Computed values

formula  system  functional  remark  result
protonolysis reaction NbCl₅ + (CH₃)₂NNH₂ → Nb(CH₃N(CH₃)NH)Cl₄ + HCl in the gas phase  -  ωB97X-D3(BJ)  -  r(Nb–Cl) of the reacting bond in the first reactant 2.30 Å; Nb–Cl Mayer bond order in the first reactant (reacting bond) 1.13; Hirshfeld partial charge on the Nb atom of the first reactant 0.74 e; bond distance d(H–N) (reactant 2, reacting bond) 1.01 Å; Mayer bond index for the H-N bond that reacts in the second reactant 0.99
homogeneous gas reaction NbCl₅ + H → NbCl₄ + HCl (abstraction by H)  -  ωB97X-D3(BJ)  -  r(Nb–Cl) of the reacting bond in the first reactant 2.30 Å; Nb–Cl Mayer bond order in the first reactant (reacting bond) 1.13; Hirshfeld partial charge on the Nb atom of the first reactant 0.74 e
vapor-phase SiH₂ insertion into a bond of NbCl₅ producing Nb(SiH₂Cl)Cl₄  -  ωB97X-D3(BJ)  -  Nb–Cl distance in the product (broken bond) 2.86 Å; Nb–Cl Mayer bond order in the product (broken bond) 0.32; Nb-Si distance in the product (new bond) 2.54 Å; MBO of the newly formed Nb–Si bond in the product 0.92; Si-Cl distance in the product (new bond) 2.09 Å; MBO of the newly formed Si–Cl bond in the product 0.97
the gas-phase ligand exchange NbCl5 + BH3 → NbHCl4 + BH2Cl  -  ωB97X-D3(BJ)  -  r(Nb–Cl) of the reacting bond in the first reactant 2.30 Å; Nb–Cl Mayer bond order in the first reactant (reacting bond) 1.13; Hirshfeld partial charge on the Nb atom of the first reactant 0.74 e; bond distance d(B–H) (reactant 2, reacting bond) 1.20 Å; Mayer bond index for the B-H bond that reacts in the second reactant 0.98; Hirshfeld charge of the boron atom in the second reactant 0.18 e
transition state for the protolysis reaction NbCl₅ + (CH₃)₃CNH₂ → Nb((CH₃)₃CNH)Cl₄ + HCl in the gas phase  singlet path  ωB97X-D3(BJ)  -  bond-breaking Nb···Cl distance 2.85 Å; breaking-bond Nb-Cl MBO 0.46; bond-breaking H···N distance 1.59 Å; breaking-bond H-N MBO 0.14; r_Nb–N (forming bond) 2.04 Å; Mayer bond order (MBO) of the Nb–N bond being formed 0.88
vapor-phase SiCl₂ insertion into a bond of NbCl₅ producing Nb(SiCl₃)Cl₄  -  ωB97X-D3(BJ)  -  Nb–Cl distance in the product (broken bond) 4.05 Å; Nb–Cl Mayer bond order in the product (broken bond) 0.03; Nb-Si distance in the product (new bond) 2.57 Å; MBO of the newly formed Nb–Si bond in the product 0.92; Si-Cl distance in the product (new bond) 2.03 Å; MBO of the newly formed Si–Cl bond in the product 1.23
intermediate local minimum on the potential energy surface of the gas-phase protolysis NbCl₅ + N₂H₄ → Nb(NH₂NH)Cl₄ + HCl  singlet, whose only reacting bonds are the old H-N and the new Nb-N  ωB97X-D3(BJ)  -  Nb-Cl bond length (bond that breaks during the reaction) 4.29 Å; Nb-Cl MBO (bond broken on reaction) 0.04; H-N bond length (bond that breaks during the reaction) 1.07 Å; H-N MBO (bond broken on reaction) 0.78; r_Nb–N (bond formed during the reaction) 2.16 Å; MBO of the Nb–N bond that forms in the reaction 1.23
the gas-phase silylation NbCl5 + SiH4 → Nb(SiH3)Cl4 + HCl  -  ωB97X-D3(BJ)  -  r(Nb–Cl) of the reacting bond in the first reactant 2.30 Å; Nb–Cl Mayer bond order in the first reactant (reacting bond) 1.13; Hirshfeld partial charge on the Nb atom of the first reactant 0.74 e; bond distance d(H–Si) (reactant 2, reacting bond) 1.48 Å; Mayer bond index for the H-Si bond that reacts in the second reactant 0.96
gas-phase ligand exchange Nb((CH3)3CN)(N(CH3)2)3 + SiH2Cl2 → Nb((CH3)3CN)(N(CH3)2)2Cl + SiH2ClN(CH3)2  -  ωB97X-D3(BJ)  -  new Nb–Cl bond length in the first product 2.36 Å; Mayer bond index for the Nb-Cl bond formed in the first product 0.91; Hirshfeld charge q(Nb) in the first product 0.74 e; Si-N bond length in the second product (bond formed by the reaction) 1.70 Å; MBO of the newly formed Si–N bond in product 2 1.21; Si Hirshfeld charge (product 2) 0.36 e
the gas-phase abstraction Nb(CH3)3Cl2 + SiH3 → Nb(CH3)3Cl + SiH3Cl  -  ωB97X-D3(BJ)  -  r(Nb–Cl) of the reacting bond in the first reactant 2.32 Å; Nb–Cl Mayer bond order in the first reactant (reacting bond) 1.15; Hirshfeld partial charge on the Nb atom of the first reactant 0.79 e
gaseous NbCl2⁻  triplet, anion of: niobium dichloride  ωB97X-D3(BJ)  a ground state's spin is unsure  Nb–Cl distance (center to ligand) 2.349 Å; Cl–Nb–Cl angle 180 deg
the transition state of the gas-phase protolysis NbCl5 + N2H4 → Nb(NH2NH)Cl4 + HCl  singlet path, step 1 of 2  ωB97X-D3(BJ)  -  Nb-Cl bond length (bond that breaks during the reaction) 3.61 Å; Nb-Cl MBO (bond broken on reaction) 0.13; H-N bond length (bond that breaks during the reaction) 1.06 Å; H-N MBO (bond broken on reaction) 0.80; r_Nb–N (bond formed during the reaction) 2.18 Å; MBO of the Nb–N bond that forms in the reaction 1.22